{"formula": "Al2Ti5C3 MAX phase", "xc": "r²SCAN", "DOS within ~0.4 eV of EF [states/eV per atom]": 0.322}
{"formula": "SrVO3", "sg": "P21/m", "case": "(010) surface, 7.9 Å film", "xc": "r2SCAN+D3(BJ)-ATM", "electron affinity [eV]": 2.31}
{"formula": "TiMg2SiN4", "sg": "Pmn21", "xc": "revTPSS", "calculated band gap Eg [eV]": 2.71}
{"formula": "Ti4GeC2P", "sg": "P-6m2", "case": "neutral Ti vacancy (V_Ti) (site 1 of 2), relative to the pure elements, supercell of 32 atoms", "xc": "HSE06", "remark": "doubtful: it includes the strain energy of another functional's geometry", "E_form [eV]": 6.00}
{"formula": "Ru5Hf4Y", "sg": "P4/mmm", "case": "(101) face, 12.7 Å thick", "xc": "N12", "DOS within ~0.2 eV of EF [states/eV per atom]": 0.367}
{"formula": "Ga2Cu3Y", "sg": "P63/mmc", "case": "neutral Cu vacancy (V_Cu) (12-fold site), 36-atom host supercell", "xc": "r²SCAN", "DOS within ~0.4 eV of EF [states/eV per atom]": 0.419}
{"formula": "GeSi8C", "sg": "R3m", "case": "(11-20) face, 7.4 Å thick", "xc": "PBEsol", "surface energy [J/m²]": 1.13}
{"formula": "Pd3Pt3AlIn", "sg": "C2/m", "xc": "r²SCAN", "compression modulus [GPa]": 201}
{"formula": "ZnKP", "sg": "P63/mmc", "case": "(11-20) face, 4.0 Å thick", "xc": "HSE06", "mean NN distance [angstrom]": 2.528, "film thickness (nucleus to nucleus) [angstrom]": 4.140, "minimum atomic pair distance r_min [angstrom]": 2.220}
{"formula": "RhSi2", "sg": "C2/m", "case": "substitutional Pt on the Rh site (Pt_Rh), 1 in every 12 substituted", "xc": "PBEsol", "remark": "doubtful", "DOS within ~0.4 eV of EF [states/eV per atom]": 0.245}
{"formula": "HfScLuO5", "sg": "Cmc21", "case": "neutral O vacancy (V_O) (site 1 of 5), 32-atom host supercell", "xc": "HSE06", "calculated widest band gap in the vicinity of the Fermi level [eV]": 3.701, "calculated highest occupied to lowest unoccupied eigenvalue gap [eV]": 2.211}
{"formula": "cubic perovskite NbBaO3", "case": "substitutional Ca on the Ba site (Ca_Ba), 1 in every 8 substituted", "xc": "r²SCAN", "substitution energy E_sub [eV]": 0.80}
{"formula": "ZnMn2C", "sg": "R3m", "case": "(11-20) face, 8.4 Å thick", "xc": "HSE06", "calculated band gap Eg [eV]": 0.00}
{"formula": "Na2LaYTe2S2", "sg": "P2/m", "xc": "PBEsol", "remark": "doubtful", "effective mass of electrons [mₑ]": 0.46}
{"formula": "Cr2ZnBaO8", "sg": "R-3", "case": "neutral O vacancy (V_O) (2-fold site), 36-atom host supercell", "xc": "HSE06", "calculated widest band gap in the vicinity of the Fermi level [eV]": 2.219, "calculated highest occupied to lowest unoccupied eigenvalue gap [eV]": 2.219, "net spin magnetization integrated over the cell [Bohr magnetons]": 2, "largest local magnetic moment (spin contribution) [Bohr magnetons]": 1.632}
{"formula": "Ni2Si", "sg": "P-62m", "xc": "PBEsol", "DOS within ~0.4 eV of EF [states/eV per atom]": 0.452}
{"formula": "GaPtCoMn", "sg": "F-43m", "case": "(110) face, 6.3 Å thick", "xc": "HSEsol", "calculated band gap Eg [eV]": 0.00}
{"formula": "WNb2", "case": "(001) surface slab, approximately 10 Å thick, with Si on the outermost Nb sites", "xc": "PBEsol", "work function φ [eV]": 4.61}
{"formula": "Cu7GaAl4", "sg": "P-1", "case": "neutral Cu-on-Al antisite (next to 4 Al and 8 Cu), 24-atom cell", "xc": "OFR2", "DOS within ~0.4 eV of EF [states/eV per atom]": 0.234}
{"formula": "Ge5Se6", "sg": "C2/m", "xc": "HSE06", "calculated band gap Eg [eV]": 0.00}
{"formula": "NbNaO3 (phase Q)", "case": "neutral O vacancy (V_O) (site 1 of 4), 40-atom host supercell", "xc": "HSE06", "calculated highest occupied to lowest unoccupied eigenvalue gap [eV]": 0.000, "largest local magnetic moment (spin contribution) [Bohr magnetons]": 0.000}
{"formula": "V2WTaS8", "sg": "Pmm2", "case": "neutral Ta-on-vanadium antisite defect (Ta_V) (site 2 of 2), 24-atom host supercell", "xc": "rVV10", "mean outward relaxation of the nearest neighbours around the defect [angstrom]": 0.070, "largest displacement magnitude among host-lattice atoms [angstrom]": 0.071}
{"formula": "NiBa3O4", "sg": "R-3c", "case": "substitutional N on the O site (N_O) (next to 6 Ba), 1 in every 16 substituted", "xc": "AM05", "net spin magnetization integrated over the cell [Bohr magnetons]": 9, "largest local magnetic moment (spin contribution) [Bohr magnetons]": 1.266}
{"formula": "In2PAs", "sg": "Pmn21", "case": "(110) surface, 8.2 Å film", "xc": "HISS", "IP [eV]": 5.36}
{"formula": "ordered Mg2AgIn0.5Ga0.5S4", "sg": "Amm2", "xc": "MN12-SX", "calculated band gap Eg [eV]": 2.94}
{"formula": "Pd2ErSi2", "sg": "I4/mmm", "case": "(100) face, 8.2 Å thick", "xc": "PBEsol", "surface energy [J/m²]": 1.58}
{"formula": "InZr3C", "sg": "C2/m", "case": "(110) face, 8.4 Å thick", "xc": "r²SCAN", "calculated band gap Eg [eV]": 0.00}
{"formula": "ordered Ta0.8Nb0.2W", "sg": "Cmmm", "xc": "HSE06", "ΔHf [eV atom⁻¹]": -0.09}
{"formula": "B4As3P", "sg": "P-43m", "xc": "MACE-MPA-0 (machine-learned potential)", "average volume per atom [A^3/atom]": 13.3}
{"formula": "PbLi2GeS3Se", "sg": "Cm", "case": "(010) face, 13.8 Å thick", "xc": "SevenNet-0 (machine-learned potential)", "surface energy [J/m²]": 0.25}
{"formula": "PdRuO4", "sg": "Cmmm", "xc": "PBEsol", "lowest optical-branch frequency at the BZ center (negative for an imaginary mode) [cm⁻¹]": -96.09}
{"formula": "AgRh5Se8", "sg": "I-4m2", "case": "neutral Rh vacancy (4-fold site), 28-atom cell", "xc": "rev-vdW-DF2", "DOS within ~0.4 eV of EF [states/eV per atom]": 0.579}